Calculated properties

With DFT-PBEsol, we obtain for orthorhombic Ni2AuAgSr2Si4 (C222) an atomic volume of 17.7 Å³ per atom.
With DFT-r2SCAN, we obtain for orthorhombic ordered K0.75Na0.25Cl (Cmmm) a total (electronic + ionic) dielectric constant of 5.7.
Calculations on W2TaVC4 (R-3m) with DFT-PBEsol yield an elastic stiffness c33 of 568.7 GPa, an elastic stiffness c44 of 255.7 GPa, a Poisson's ratio (Voigt–Reuss–Hill average) of 0.257, a polycrystalline longitudinal sound velocity of 6.901 km/s, a v_t (polycrystal) of 3.947 km/s and a Debye temperature Θ_D from the average sound velocity of 604.9 K.
Calculations on Zr3Ag2PdAl3 (P-62m) with BLYP yield a DOS within ~0.2 eV of E_F of 0.586 states/eV per atom.